Computed values

Ni2SeS (P-4m2) by r2SCAN => magnetic moment per atom 0.00 μ_B/atom
RbCu2IBr2 (Cmcm) by r2SCAN+rVV10 => density 4.79 g cm⁻³, formation energy with respect to competing phases 16 meV/atom, crystal binding energy relative to isolated atoms 3.08 eV/atom
Ra2MnCl6 (P-3m1) by r2SCAN+U => density 4.96 g cm⁻³
Ca2MnCoH8 (Amm2) by PBEsol => formation energy from the elements -0.37 eV/atom